First-principles data

amorphous In-Ga oxide (In:Ga = 1:2), O atom (bonded to 2 In and 1 Ga; 3.03 Å from the defect) at interstitial H (charge -1; as H on metal; nearest metals Ga at 1.6 Å, In at 2.5 Å, Ga at 2.7 Å, Ga at 2.8 Å and In at 3.5 Å) | HSE06 on r2SCAN geometries (remark: such values missed their lab check; a learned potential made the glass; usually not the lowest form at this charge; includes a lasting rearrangement of the glass) | nuclear quadrupole coupling constant C_Q of ¹⁷O: 4.19 MHz
a-In-Ga-O (cation ratio In:Ga = 1:1), O atom (bonded to 3 In and 1 Ga; to 2 In and 1 Ga without the defect; 2.74 Å from the defect) at interstitial H (charge -1; as H on metal; nearest metals In at 1.8 Å, In at 2.0 Å, Ga at 3.1 Å, Ga at 3.5 Å and Ga at 3.7 Å) | r2SCAN meta-GGA (remark: such values missed their lab check; a learned potential made the glass; usually not the lowest form at this charge) | nuclear quadrupole coupling constant C_Q of ¹⁷O: 2.47 MHz | η (EFG): 0.65